Simulation summary

| formula | case | method | remark | gas-phase electronic part of the Gibbs energy barrier at 25 °C [kJ/mol] | continuum solvation part of the Gibbs energy barrier at 25 °C [kJ/mol] | zero-point part of the Gibbs energy barrier at 25 °C [kJ/mol] | thermal enthalpy part of the Gibbs energy barrier at 25 °C [kJ/mol] | entropic (-TΔS) part of the Gibbs energy barrier at 25 °C [kJ/mol] |
|---|---|---|---|---|---|---|---|---|
| scission of the boron–fluorine bond of the anion [BF3-F]⁻ by aqueous OH⁻ | 3 further explicit waters, etchant at 1 mol/L, direct path with no adduct | ωB97M-V/SMD//B3LYP-D4 | this method missed its lab check; continuum solvation is poor at so high a charge | 468.1 | -333.5 | 3.9 | 0.3 | 50.5 |
| aqueous Ge-H bond oxidation with AcOOH as the oxidant in the GeH2(SiH3)-H cluster used to model SiGe | 3 further explicit waters, etchant at 1 mol/L, one-step oxidation | ωB97M-V/SMD//B3LYP-D4 | this method missed its lab check; B3LYP-D4 and ωB97M-V disagree, so the saddle may be misplaced; probably too high, as this functional overestimates saddles with a long O-O bond; ωB97M-V's barriers for Ge and SiGe are far above those from measured etch rates | 94.6 | -1.4 | -4.7 | 2.8 | 42.6 |
| aqueous cleavage of the Si-O bond of Si(OH)-O at a bridgehead of the cage Si(OSiH2O)3SiH (a cluster model of SiO2) by H3PO4 | 3 further explicit waters, etchant at 1 mol/L, associative path | ωB97M-V/SMD//B3LYP-D4 | this method missed its lab check | -13.0 | 11.4 | 5.8 | -5.3 | 73.7 |
| ethylenediamine-assisted hydrolysis of the Si–O bond in Si(OSiH3)F2-OSiH3 (SiO2 cluster model) in aqueous solution | 3 further explicit waters, etchant at 1 mol/L, associative path | ωB97M-V/SMD//B3LYP-D4 | this method missed its lab check | 63.7 | -12.4 | -2.7 | -2.6 | 5.3 |
| the aqueous oxidation of the Si-Ge bond of SiH2(GeH3)-GeH3 (a cluster model of SiGe) by H2O2 | 3 further explicit waters, etchant at 1 mol/L, multistep oxidation | ωB97M-V/SMD//B3LYP-D4 | this method missed its lab check; ωB97M-V's barriers for Ge and SiGe are far above those from measured etch rates | 68.5 | 11.0 | -2.5 | -0.5 | 52.4 |
| cleavage of the Si–Ge bond by aqueous F⁻ in the Si(GeH3)2F-GeH3 cluster model of SiGe | 3 further explicit waters, etchant at 1 mol/L, associative path | ωB97M-V/SMD//B3LYP-D4 | this method missed its lab check; ωB97M-V's barriers for Ge and SiGe are far above those from measured etch rates | -83.3 | 78.4 | -4.7 | -2.8 | 64.0 |
| scission of the boron–fluorine bond of the anion [B(OH)3-F]⁻ by aqueous OH⁻ | 3 further explicit waters, etchant at 1 mol/L, dissociative path | ωB97M-V/SMD//B3LYP-D4 | this method missed its lab check; continuum solvation is poor at so high a charge | 231.9 | -246.1 | 14.8 | -6.4 | 64.4 |
| aqueous cleavage of the B-O bond of B(OH)2-OSi(OH)3 (a cluster model of borosilicate glass) by H2O2 (keeping its O-O bond) | 3 further explicit waters, etchant at 1 mol/L, associative path | ωB97M-V/SMD//B3LYP-D4 | this method missed its lab check | 1.8 | -8.1 | 1.9 | -6.7 | 68.7 |
| wet-etch step in which HCl in water breaks the In-N bond of the InN cluster model In(OH)F(H2O)-NHIn(OH)2(H2O) | 3 further explicit waters, etchant at 1 mol/L, its parts already together, a path on which the metal first binds the new group | ωB97M-V/SMD//B3LYP-D4 | this method missed its lab check; the metal has fewer neighbors than in many solids, so may react far more easily than its film; the metal may hold too few waters; ωB97M-V's barriers on metals are below measured ones; forms with a further bridge, which can be much lower, were left out | 66.0 | 3.4 | -1.3 | -1.3 | 2.4 |
| the aqueous cleavage of the Si-O bond of SiF-O at a corner of the cube Si8O12, whose other corners bear H (a cluster model of SiO2) by H3PO4 | 3 further explicit waters, etchant at 1 mol/L, associative path | ωB97M-V/SMD//B3LYP-D4 | this method missed its lab check | -69.5 | 80.6 | 2.3 | -3.5 | 67.9 |
| HF2⁻-induced splitting of the Si–N bond of the water-solvated silicon nitride cluster Si(NHSiH3)(OH)2-NHSiH3 | 3 further explicit waters, etchant at 1 mol/L, associative path | ωB97M-V/SMD//B3LYP-D4 | this method missed its lab check; ωB97M-V's Si-N barriers are far below those from measured etch rates | -66.1 | 41.8 | 20.1 | -3.2 | 61.8 |
| reaction in which HO2⁻ in water oxidizes the silicon–silicon bond of the Si model cluster Si(SiH3)2(OH)-SiH3 | 4 further explicit waters, etchant at 1 mol/L, multistep oxidation | ωB97M-V/SMD//B3LYP-D4 | this method missed its lab check | 25.0 | 3.6 | -1.0 | -2.7 | 9.9 |
| the aqueous cleavage of the Si-O bond of Si(OSiH3)2(CH3)-OSiH3 (a cluster model of a low-k organosilicate) by OH⁻ with N(CH3)4⁺ | 3 further explicit waters, etchant at 1 mol/L, its parts already together, associative path | ωB97M-V/SMD//B3LYP-D4 | this method missed its lab check | -56.6 | 31.7 | 13.5 | -4.2 | 69.1 |
| the aqueous cleavage of the Si-N bond of Si(NH2)3-NH2 (a cluster model of silicon nitride) by water (helped by H2SO4) | 3 further explicit waters, etchant at 1 mol/L, its parts already together, associative path | ωB97M-V/SMD//B3LYP-D4 | this method missed its lab check; ωB97M-V's Si-N barriers are far below those from measured etch rates | 19.1 | 45.9 | -15.1 | 1.9 | -4.5 |
| B–O hydrolysis assisted by H2SO4(aq) in borosilicate glass modeled as the B(OH)2–OSi(OH)3 cluster | 3 further explicit waters, etchant at 1 mol/L, its parts already together, associative path | ωB97M-V/SMD//B3LYP-D4 | this method missed its lab check | -3.7 | -5.6 | 6.0 | -4.9 | 66.0 |
| aqueous cleavage of the Ti-N bond of Ti(NH2)3-NHTi(NH2)3 (a cluster model of a nitrogen-rich nitride of Ti) by H2O2 (keeping its O-O bond) | 3 further explicit waters, etchant at 1 mol/L, a path on which the metal first binds the new group | ωB97M-V/SMD//B3LYP-D4 | this method missed its lab check; another path, with a much lower barrier, may be taken instead; the metal has fewer neighbors than in many solids, so may react far more easily than its film; the metal may hold too few waters; ωB97M-V's barriers on metals are below measured ones; forms with a further bridge, which can be much lower, were left out | -22.5 | 55.4 | 0.4 | -2.2 | 5.2 |
| the aqueous cleavage of the Si-N bond of Si(OSiH3)3-NHSiH3 (a cluster model of silicon oxynitride) by water | 3 further explicit waters, in pure water, associative path | ωB97M-V/SMD//B3LYP-D4 | this method missed its lab check; ωB97M-V's Si-N barriers are far below those from measured etch rates | 31.7 | -11.5 | 4.8 | -6.5 | 62.6 |
| the aqueous cleavage of the Si-O bond of Si(OCH3)2(CH=CH2)-OCH3 by OH⁻ | 3 further explicit waters, etchant at 1 mol/L, associative path | ωB97M-V/SMD//B3LYP-D4 | this method missed its lab check | -30.5 | 30.5 | 10.5 | -3.2 | 61.9 |
| Si–O bond cleavage in Si(OH)3-OSi(OH)3 (SiO2 cluster model) by acetic acid in aqueous solution | 3 further explicit waters, etchant at 1 mol/L, associative path | ωB97M-V/SMD//B3LYP-D4 | this method missed its lab check | -23.6 | 25.6 | 11.2 | -4.1 | 63.7 |
| neutral aqueous hydrolysis of InCl2(H2O)–PH2 (a cluster mimicking InP) at the In–P bond | 3 further explicit waters, in pure water, hydrolysis | ωB97M-V/SMD//B3LYP-D4 | this method missed its lab check; the metal has fewer neighbors than in many solids, so may react far more easily than its film; the metal may hold too few waters; ωB97M-V's barriers on metals are below measured ones | 10.9 | 32.0 | -5.6 | -2.8 | 51.3 |
| the aqueous cleavage of the Zr-O bond of ZrF3-OZr(OH)3 (a cluster model of ZrO2) by H3PO4 | 3 further explicit waters, etchant at 1 mol/L, a path on which the metal first binds the new group | ωB97M-V/SMD//B3LYP-D4 | this method missed its lab check; the metal has fewer neighbors than in many solids, so may react far more easily than its film; the metal may hold too few waters; ωB97M-V's barriers on metals are below measured ones; forms with a further bridge, which can be much lower, were left out | 157.1 | -88.8 | -4.3 | 1.2 | -2.2 |
| aqueous cleavage of the Si-H bond of Si(OH)-H on an edge of a ten-atom cage cut from silicon and capped with H, as on a (100) face (a cluster model of silicon) by HF | 3 further explicit waters, etchant at 1 mol/L, associative path | ωB97M-V/SMD//B3LYP-D4 | this method missed its lab check | 24.5 | -3.9 | -4.3 | 1.2 | 48.0 |
| Si-O hydrolysis step in acidic wet etching of SiO2 (modeled by the Si(OH)3-OSiH3 cluster) with aqueous H3O⁺ | 1 further explicit water, etchant at 1 mol/L, associative path | ωB97M-V/SMD//B3LYP-D4 | this method missed its lab check; with so few waters the separated reactants lie too high, so the etchant seems too reactive | -78.2 | 90.2 | 16.5 | -0.7 | 47.6 |
| Si–Si scission by aqueous N(CH3)4⁺/OH⁻ in SiH2(SiH3)-SiH3 (Si cluster model) | 3 further explicit waters, etchant at 1 mol/L, its parts already together, associative path | ωB97M-V/SMD//B3LYP-D4 | this method missed its lab check | -93.2 | 72.4 | 12.1 | -1.8 | 56.3 |
| In-As hydrolysis step in acidic wet etching of InAs (modeled by the In(OH)2(H2O)-AsH2 cluster) with aqueous H3O⁺ | 3 further explicit waters, etchant at 1 mol/L, hydrolysis | ωB97M-V/SMD//B3LYP-D4 | this method missed its lab check; the metal has fewer neighbors than in many solids, so may react far more easily than its film; the metal may hold too few waters; ωB97M-V's barriers on metals are below measured ones | 176.9 | -53.2 | -18.9 | -1.9 | 2.8 |
| nucleophilic cleavage by F⁻ of the Si–N bond in the Si(OH)3-N(SiH3)2 cluster model of Si3N4 in aqueous media | 3 further explicit waters, etchant at 1 mol/L, associative path | ωB97M-V/SMD//B3LYP-D4 | this method missed its lab check; ωB97M-V's Si-N barriers are far below those from measured etch rates | -76.1 | 78.5 | 9.7 | -9.1 | 77.1 |
| the aqueous cleavage of the Hf-O bond of Hf(OH)3-OTi(OH)3 (a cluster model of doped or mixed HfO2) by F⁻ | 3 further explicit waters, etchant at 1 mol/L, a path on which the metal first binds the new group | ωB97M-V/SMD//B3LYP-D4 | this method missed its lab check; the metal has fewer neighbors than in many solids, so may react far more easily than its film; the metal may hold too few waters; ωB97M-V's barriers on metals are below measured ones; forms with a further bridge, which can be much lower, were left out | 63.4 | 4.5 | -5.5 | -2.1 | 3.1 |
| wet-etch step in which aqueous OH⁻ breaks the Si-O bond of the SiO2 cluster model SiF3-OSiF3 | 3 further explicit waters, etchant at 1 mol/L, associative path | ωB97M-V/SMD//B3LYP-D4 | this method missed its lab check | 20.8 | 29.9 | -3.2 | -2.0 | 3.1 |
| the aqueous cleavage of the Si-Si bond of SiH2(OH)-SiH3 (a cluster model of silicon) by HF | 3 further explicit waters, etchant at 1 mol/L, associative path | ωB97M-V/SMD//B3LYP-D4 | this method missed its lab check | 92.9 | -57.8 | 2.2 | 0.3 | 44.9 |
| the aqueous cleavage of the Zr-O bond of Zr(OH)3-OZr(OH)3 (a cluster model of ZrO2) by F⁻ | 3 further explicit waters, etchant at 1 mol/L, a path on which the metal first binds the new group | ωB97M-V/SMD//B3LYP-D4 | this method missed its lab check; the metal has fewer neighbors than in many solids, so may react far more easily than its film; the metal may hold too few waters; ωB97M-V's barriers on metals are below measured ones; forms with a further bridge, which can be much lower, were left out | 35.7 | 15.3 | -0.5 | -3.8 | 7.1 |
| cleavage of the Si–O bond by aqueous F⁻ in the Si(OSiH3)2(OH)-OH cluster model of SiO2 | 3 further explicit waters, etchant at 1 mol/L, associative path | ωB97M-V/SMD//B3LYP-D4 | this method missed its lab check | -82.8 | 89.0 | 13.3 | -8.4 | 76.4 |
| Ga(OH)2(H2O)-AsH2 + H2O2 reaction in water (Ga–As bond oxidation, cluster model of GaAs) | 4 further explicit waters, etchant at 1 mol/L, multistep oxidation | ωB97M-V/SMD//B3LYP-D4 | this method missed its lab check; probably too high, as this functional overestimates saddles with a long O-O bond; the metal has fewer neighbors than in many solids, so may react far more easily than its film; the metal may hold too few waters; ωB97M-V's barriers on metals are below measured ones | 155.1 | -36.0 | -8.8 | 2.1 | -2.8 |